Computed values

[r²SCAN+U] CsSrMoF₆ (space group Imma, orthorhombic): electron density-of-states effective mass = 1.2 mₑ, effective DOS Nc (T = 300 K) = 3.2e+19 cm⁻³, E(next same-spin CB) − E(lowest CB) = 0.78 eV, E_CBM(opposite spin) − E_CBM = 0.20 eV, mdh* = 22 mₑ, effective density of states at the valence band edge at room temperature = 2.6e+21 cm⁻³